ZrNb2MoS8 in P3m1
functional: r2SCAN+rVV10
remark: doubtful: a missing or small moment may come from starting with too little spin, or none
average DOS within approximately ±0.4 eV of the Fermi level: 0.426 states/eV per atom
largest local spin magnetic moment μ_spin: 0.000 μB